| Formula | Space group | System | Method | Remark | Result |
|---|---|---|---|---|---|
| tetragonal CoFe3Ni2 | P4/mmm, #123 | under biaxial strain of -1% in the (001) plane | PBEsol | - | theoretical energy gap 0.0 eV |
| InAl3P3As | Pmm2 | - | MACE-MPA-0 (machine-learned potential) | - | ΔE_f -0.5 eV atom⁻¹ |
| orthorhombic B2CoPd3 | Fmm2, #42 | - | optB86b-vdW | doubtful: it includes the strain energy of another functional's geometry | ΔE_f 0.0 eV atom⁻¹ |
| orthorhombic CoO4SiZn | Imma, #74 | under biaxial strain of -1% in the (100) plane | PBEsol | - | a 5.658 Å; cell length b 5.702 Å; c 8.330 Å; crystal density 5.348 g cm⁻³; average distance from each atom to its closest neighbor 1.845 Å; minimum first-shell distance around Co 1.927 Å |
| rhombohedral PbSb2Te4 | R-3m, #166 | under biaxial strain of +1.5% in the (0001) plane | LDA | - | volume per atom 32 Å3/atom |
| RbZnF3 | Pm-3m | on the lattice of RbCdF3 | GW (G0W0 from PBEsol) | - | theoretical smallest direct gap 6.801 eV |
| zinc blende manganese telluride | - | at 3 GPa | PBEsol | - | magnetization M 2.3 μB/atom |
| Fe2GaN3 | Imm2 | +2.4% biaxial strain in the (100) plane | PBE | - | a 3.051 Å; cell length b 9.671 Å; c 4.328 Å; crystal density 5.811 g cm⁻³; average distance from each atom to its closest neighbor 1.867 Å; minimum first-shell distance around N 1.842 Å |
| hexagonal GaGeY | P-62m, #189 | - | PET-OMAD-S (machine-learned potential) | - | ΔE_f -0.6 eV atom⁻¹ |
| trigonal Al4S2SeTe | P3m1, #156 | - | HSE06+D3(BJ) | - | theoretical smallest direct gap 1.917 eV |
| monoclinic ordered Hf0.5Ti0.5Cl4 | P2, #3 | -1.5% uniaxial deformation along [001] | optB88-vdW | - | volume per atom 26 Å3/atom |
| orthorhombic CoMoNbRu | Pmmm, #47 | - | LDA | without LO-TO splitting | highest Γ-point phonon frequency 276 1/cm |
| delafossite CoO2Pd | - | - | PBEsol | - | volume per atom 10 Å3/atom |
| Mg2ZrSnO6 | I4/m | - | PBEsol | - | electron effective mass 0.31 m_e |
| tetragonal FeInLi2O4 | I-4m2, #119 | +3.6% shear, axes [100] and [001] | PBE | - | mean density of states in a window of roughly ±0.2 eV centred on E_F 0.494 states/eV per atom; spin polarisation in the vicinity of the Fermi level -39.37 %; maximum atom-resolved spin moment 3.518 μ_B |
| cubic ErPbZn | F-43m, #216 | under biaxial strain of +3% in the (001) plane | LAK | not the ground state | magnetization M 0.9 μB/atom |
| monoclinic InN2Y | Cm, #8 | under biaxial strain of +2.4% in the (010) plane | PBEsol | - | longest Y–neighbour distance in the first coordination sphere 2.508 Å; out-of-plane strain normal to (010) -1.325 % |
| orthorhombic ordered FeS0.25Te0.75 | Pmm2, #25 | under biaxial strain of -1% in the (100) plane | PBEsol | - | magnetization M 0.6 μB/atom |
| trigonal HfSSe3Ti | P3m1, #156 | at 3 GPa | rev-vdW-DF2 | - | volume per atom 21 Å3/atom |
| trigonal Cd2MgO4Zn | P3m1, #156 | - | PBEsol | - | a 3.391 Å; c 11.20 Å; crystal density 5.632 g cm⁻³; average distance from each atom to its closest neighbor 2.040 Å |
| Ba2AlNbO6 | Fm-3m | - | PBEsol | - | hole conductivity effective mass (directional harmonic mean) 1.172 m_e; Voigt–Reuss–Hill shear modulus 103.4 GPa; Hill Young's modulus E_H 258.9 GPa; Poisson's ratio ν_H in the Hill approximation 0.252; polycrystalline longitudinal elastic wave velocity v_l 6.935 km s⁻¹ |
| monoclinic MoS6Sn2 | C2/m, #12 | under biaxial strain of -2.4% in the (001) plane | rev-vdW-DF2 | - | magnetization M 0.1 μB/atom |
| rhombohedral Al5As5B2Sb2 | R3m, #160 | - | PBEsol | - | hole conductivity effective mass (directional harmonic mean) 0.280 m_e |
| trigonal ordered Ta0.5Nb0.5N | P3m1, #156 | - | SevenNet-0 (machine-learned potential) | - | B_0 209 GPa |